| crystal | space group | system | functional | Zr–Se nearest-neighbour bond length for charge +2 [Å] | off-center displacement of Zr (charge state +2) [Å] |
|---|---|---|---|---|---|
| wurtzite cadmium selenide | P6<sub>3</sub>mc, No. 186 | Zr<sub>Cd</sub> center | DD-RSH-CAM | 2.53 | 0.03 |